Relaxed structures from a DFT study of the gas-phase ligand exchange AlF3 + Al(N(CH3)2)3 → Al(N(CH3)2)F2 + Al(N(CH3)2)2F

They can include metastable forms and fragments. Learned potentials proposed many of the starting structures.

The products' complex (2 Al, 6 C, 3 F, 18 H and 3 N atoms, singlet), relaxed in ωB97X-D3(BJ):
32
pbc="F F F"
Al 1.475 1.16 0.861
F -0.068 -0.433 -2.384
F 0.951 1.052 2.441
F 2.841 2.051 0.533
Al -0.211 -0.263 -0.724
C -1.168 2.241 0.408
H -2.04 2.258 -0.267
H -0.939 3.277 0.708
H -1.436 1.674 1.307
N -0.006 1.625 -0.259
C 0.394 2.431 -1.434
H 0.667 3.454 -1.129
H 1.263 1.982 -1.935
H -0.426 2.483 -2.168
C 2.592 -0.743 -0.921
H 2.567 0.096 -1.63
H 3.587 -0.76 -0.448
H 2.452 -1.672 -1.496
N 1.531 -0.595 0.1
C 1.577 -1.724 1.048
H 1.375 -2.676 0.53
H 0.826 -1.591 1.836
H 2.569 -1.789 1.525
C -2.54 -1.876 -0.728
H -3.571 -1.48 -0.63
H -2.278 -1.867 -1.797
H -2.565 -2.933 -0.396
N -1.588 -1.093 0.037
C -1.893 -1.076 1.451
H -2.893 -0.643 1.655
H -1.159 -0.476 2.015
H -1.888 -2.094 1.89

An intermediate (2 Al, 6 C, 3 F, 18 H and 3 N atoms, singlet), relaxed in ωB97X-D3(BJ):
32
pbc="F F F"
Al -1.196 1.176 -2.179
F -0.401 1.895 -3.437
F -2.846 1.037 -2.231
F -0.721 1.961 -0.64
Al -0.084 0.451 0.234
C -0.865 -0.336 2.846
H 0.215 -0.178 2.99
H -1.393 0.347 3.541
H -1.101 -1.371 3.165
N -1.241 -0.092 1.468
C -2.672 -0.19 1.261
H -3.227 0.466 1.96
H -3.051 -1.221 1.413
H -2.956 0.124 0.243
C 0.937 -0.647 -2.18
H 1.534 0.274 -2.209
H 0.794 -1.001 -3.214
H 1.51 -1.405 -1.622
N -0.37 -0.398 -1.529
C -1.181 -1.63 -1.525
H -1.311 -2.014 -2.551
H -2.173 -1.434 -1.103
H -0.695 -2.412 -0.92
C 2.436 1.823 0.176
H 1.802 2.603 -0.274
H 3.199 1.537 -0.578
H 2.979 2.287 1.023
N 1.641 0.692 0.602
C 2.441 -0.361 1.192
H 2.969 -0.022 2.106
H 1.813 -1.221 1.481
H 3.216 -0.74 0.493
